Calculated properties

strontium tellurate in I4₁/a was studied in HSE, where its calculated smallest valence-to-conduction band separation at the same k-point equals 4.34 eV. HfCo in Pm3̄m was studied in r²SCAN, where its shear elastic modulus equals 78 GPa and its modulus of elasticity equals 198 GPa. CaVSiO₅ in C2/c was studied in r2SCAN+U, where its shear elastic modulus equals 74 GPa and its modulus of elasticity equals 189 GPa. LiFe₆Ge₄ in R3̄m was studied in r²SCAN, where its heat of formation equals -0.11 eV atom⁻¹. ordered BeTe₀.₅Se₀.₅ in P4̄m2 was studied in derived from diffusion Monte Carlo on cohesion (with LDA's fixed nodes) and from the RPA on formation and cohesion (on r2SCAN's orbitals), where its RPA underestimate of E_coh equals 0.14 eV atom⁻¹. Within GGA-PBEsol, CeNd₂Os₂ in Immm is found to have a bulk elastic modulus of 103 GPa. cerium(III) nitride in Fm3̄m was studied in r²SCAN, where its heat of formation equals -1.70 eV atom⁻¹. Experiment gives it a formation enthalpy of -78 kcal/mol (298 K). Within r²SCAN, Ti3Si2 in P4/mbm (remark: the crystal is unstable) is found to have an exothermicity of the H₂ uptake reaction of 1.53 eV per molecule. WC-type HfS in P-6m2 was studied in r²SCAN, where its heat of formation equals -1.71 eV atom⁻¹. Hf₃V₂Ga₆ in Pmmn was studied in r²SCAN, where its largest atom-resolved magnetic moment equals 1.54 μB, its saturation magnetic polarisation Js equals 0.00 T, its absolute value of the spin polarization at EF equals 0.00 % and its magnetic energy difference ΔE = E_other − EFM (lowest-energy other order) equals -95 meV per magnetic atom. Within r2SCAN+rVV10, CoC₄H₂O₄·3H₂O in Cc is found to have a bulk elastic modulus of 27 GPa. Within r²SCAN, a (101)-oriented silver orthothiophosphate surface in Pmn2₁ is found to have a surface energy σ of 0.29 J m-2.